Computed values

α-cristobalite SiO2(101) with 4.9 single silanols per nm², C atom (in C6H20HfN3O3Zr; bonded to 3 H and N; one of 6 alike) of the adsorbed product of the step Zr-O-H* + Hf(NMe2)4 → Zr-O-Hf(NMe2)3* + HNMe2 (earlier: ZrCl4 binds at O-H and loses Cl as HCl, then H2O replaces the grafted group's Cl with OH, releasing HCl (three times)), coverage 0.61 per nm² by r2SCAN ΔSCF on r2SCAN+rVV10 geometries (remark: not checked against measurements; the product may have lower forms) -> shift of the carbon 1s binding energy from that of carbon bonded to 3 H and one N in tetrakis(dimethylamino)hafnium vapour -0.24 eV, C 1s BE shift due to initial-state effects, relative to C with bonds to 3 H and N in Hf(NMe2)4 vapor 0.40 eV, core-hole screening contribution to the C 1s core-level shift with respect to C bound to 3 H and N in gas-phase TDMAH -0.64 eV
CuAl2 (I4/mcm), randomly placed Cu vacancies, 2.9 per 100 lattice sites, or 9% of the Cu sites, atoms at rest, averaged over directions by LDA + Kubo-Greenwood on PBEsol geometries (remark: not checked against measurements; over 15% unsure, as the sampled cells differ; the extrapolation to zero broadening is over 20% unsure) -> electrical resistivity in the T → 0 limit 5.2 μΩ·cm, ratio of residual resistivity ρ0 to defect content 1.8 μΩ cm per % of sites
wurtzite AlN with Zn on 16.7% of the cation sites and Si on 16.7% of the cation sites, (0001) film at +1% biaxial strain, one quasi-random Al32Zn8Si8N48 cell, single domain by LDA (remark: the same calculation in r2SCAN+rVV10 missed its lab check) -> effective piezoelectric coefficient d33,f of a clamped film along the film normal 4.24 pm/V
gas-phase dissociative ionization e⁻ + TiCpMe3 → TiCpMe2 + CH3⁺ + 2 e⁻ by r2SCAN-D4//ωB97X-D3(BJ) (remark: not checked against measurements) -> reaction threshold energy from thermochemistry at 0 K 12.53 eV